Task: estimate the PBE+D3(BJ) result for triclinic NbWS4 (P1).
Answer: unit-cell parameter a 3.230 angstrom, cell parameter along the b axis 5.606 angstrom, lattice parameter c 6.167 angstrom, theoretical density 6.319 g cm⁻³, nearest-neighbor distance averaged over all atoms 2.417 angstrom and mean nearest-neighbour (NN) distance of niobium for a coordination number of 6 2.449 angstrom

Task: estimate the r²SCAN result for Sb substituting for Zr in Cs2ZrI6 (Fm-3m) (1 in 4).
Answer: unit-cell parameter a 11.84 angstrom, mean dopant-site bond length (CN = 6) 2.937 angstrom and relative change in volume per atom 0.344 %

Q: What does PBEsol give for Ga2AlP3 (P3m1)?
A: The unit-cell parameter a is 3.841 angstrom and the lattice parameter c is 18.99 angstrom.

Task: estimate the PBEsol result for tetragonal CoAgAl2 (P4/mmm) ((001) biaxial strain ε∥ = -3%, ordered-cell indexing).
Answer: unit-cell parameter a 2.764 angstrom and lattice parameter c 7.020 angstrom

Q: What does PBEsol give for Ti incorporated on the Sc sublattice (site 1 of 2) in tetragonal YSc2InN4 (P4mm) (1/8 substitution)?
A: The unit-cell parameter a is 3.256 angstrom, the lattice parameter c is 9.275 angstrom, the mean dopant-site bond length (CN = 6) is 2.212 angstrom and the relative change in volume per atom is -0.935 %.

Q: What does PBE give for As incorporated on the Si sublattice in fluorite-type nickel disilicide (1/16 substitution)?
A: The unit-cell parameter a is 5.478 angstrom, the mean dopant-site bond length (CN = 4) is 2.427 angstrom and the relative change in volume per atom is 1.876 %.

Task: estimate the r²SCAN result for a sheet of BiBr3.
Answer: unit-cell parameter a 7.263 angstrom, nearest-neighbor distance averaged over all atoms 2.884 angstrom, geometric thickness (center to center of the outermost atoms) 3.328 angstrom and mean nearest-neighbour (NN) distance of bromine for a coordination number of 2 2.884 angstrom

Q: What does PBE give for Mg incorporated on the In sublattice in indium arsenide (6.25% Mg doping)?
A: The unit-cell parameter a is 6.162 angstrom, the mean dopant-site bond length (CN = 4) is 2.624 angstrom and the relative change in volume per atom is -0.546 %.

Q: What does PBEsol give for N substituting for O (next to 2 Sn and 1 Zn) in ZnSnO3 (C2/m) (16.7% N)?
A: The unit-cell parameter a is 12.86 angstrom, the cell parameter along the b axis is 3.260 angstrom, the lattice parameter c is 6.112 angstrom, the mean dopant-site bond length (CN = 3) is 2.036 angstrom and the relative change in volume per atom is 1.893 %.

When ZnS (P63mc) is measured, a = 3.82, c = 18.72 Å (6H) and the density is 4.099 g/cm³ (6H).
Task: estimate the LDA result for 6H-zinc sulfide (P63mc).
Answer: unit-cell parameter a 3.743 angstrom, lattice parameter c 18.38 angstrom, theoretical density 4.353 g cm⁻³, nearest-neighbor distance averaged over all atoms 2.293 angstrom and minimum atomic pair distance r_min 2.293 angstrom

Q: What does PBE give for CoAl (P213)?
A: The unit-cell parameter a is 4.591 angstrom.

Q: What does PBEsol give for InAlSb2 (P3m1)?
A: The unit-cell parameter a is 4.484 angstrom and the lattice parameter c is 21.97 angstrom.

Task: estimate the PBE result for Sb substituting for Pd (site 3 of 3) in PdSe (P42/m) (1 in 16).
Answer: unit-cell parameter a 6.908 angstrom, lattice parameter c 7.044 angstrom, mean dopant-site bond length (CN = 4) 2.760 angstrom and relative change in volume per atom 2.542 %

In the lab, SiO2 (P42/mnm) shows a = 4.18 Å (stishovite, 296 K, X-ray diffraction) and a density of 4.28 g/cm³ (stishovite, ambient conditions).
Task: estimate the r²SCAN result for stishovite (silica).
Answer: unit-cell parameter a 4.185 angstrom, lattice parameter c 2.669 angstrom, theoretical density 4.269 g cm⁻³, nearest-neighbor distance averaged over all atoms 1.760 angstrom and minimum atomic pair distance r_min 1.760 angstrom

Task: estimate the LDA result for a film, in (110) orientation, of MnZnS2 (thickness ≈ 7 Å, indexed as {100} in the underlying cubic cell).
Answer: unit-cell parameter a 4.892 angstrom, cell parameter along the b axis 4.975 angstrom, nearest-neighbor distance averaged over all atoms 2.418 angstrom and geometric thickness (center to center of the outermost atoms) 5.125 angstrom

Q: What does PBEsol give for CuNiS2 (P3m1)?
A: The unit-cell parameter a is 3.588 angstrom and the lattice parameter c is 16.38 angstrom.

Task: estimate the PBE result for O incorporated on the N sublattice (site 2 of 2) in phenacite-type germanium nitride (1/16 substitution).
Answer: unit-cell parameter a 8.196 angstrom, lattice parameter c 3.149 angstrom, mean dopant-site bond length (CN = 3) 1.939 angstrom and relative change in volume per atom 1.792 %

Q: What does PBE give for P incorporated on the O sublattice (4-fold site) in tetragonal ordered SrHf0.5Ti0.5O3 (I4/m) (1/24 substitution)?
A: The unit-cell parameter a is 5.800 angstrom, the lattice parameter c is 8.078 angstrom, the mean dopant-site bond length (CN = 2) is 2.421 angstrom and the relative change in volume per atom is 4.404 %.

Task: estimate the r²SCAN result for trigonal BaSr2Ti3O9 (P-3m1).
Answer: unit-cell parameter a 5.577 angstrom and lattice parameter c 6.824 angstrom

Q: What does PBE give for Sn incorporated on the Nb sublattice in tetragonal potassium hexafluoroniobate (P42/mcm) (1/4 substitution)?
A: The unit-cell parameter a is 5.374 angstrom, the lattice parameter c is 10.00 angstrom, the mean dopant-site bond length (CN = 6) is 2.003 angstrom and the relative change in volume per atom is 1.154 %.

Q: What does PBE give for Si substituting for Al in C11b Cr2Al (I4/mmm) (1 in 9)?
A: The unit-cell parameter a is 2.953 angstrom, the lattice parameter c is 8.579 angstrom, the mean dopant-site bond length (CN = 14) is 2.707 angstrom and the relative change in volume per atom is -1.079 %.

Q: What does PBEsol give for Mg incorporated on the Al sublattice in rhombohedral ordered Ga0.5Al0.5N (R3m) (1/7 substitution)?
A: The unit-cell parameter a is 3.155 angstrom, the lattice parameter c is 15.44 angstrom, the mean dopant-site bond length (CN = 4) is 2.052 angstrom and the relative change in volume per atom is 1.578 %.

Task: estimate the PBE+D3(BJ) result for N substituting for O (site 2 of 5) in H2CuSO5 (P-1) (10% N).
Answer: unit-cell parameter a 4.971 angstrom, cell parameter along the b axis 5.251 angstrom, lattice parameter c 7.687 angstrom, mean dopant-site bond length (CN = 2) 1.555 angstrom and relative change in volume per atom -0.470 %

Q: What does r²SCAN give for triclinic ordered Cd0.625Hg0.25Zn0.125Se (P1)?
A: The unit-cell parameter a is 4.297 angstrom, the cell parameter along the b axis is 8.252 angstrom and the lattice parameter c is 13.39 angstrom.